DFT results

orthorhombic ScBN2 (Pmm2) | rev-vdW-DF2 | electron effective mass: 0.53 electron masses
defect chalcopyrite mercury gallium selenide (I-4), +1.5% uniaxial strain parallel to [001] | GGA-PBEsol | electron effective mass: 0.10 electron masses
orthorhombic Sr2ZrPbO6 (Amm2) | GGA-PBE | electron effective mass: 0.26 electron masses
monoclinic Sn3GeSi2N8 (C2) | WC | electron effective mass: 0.19 electron masses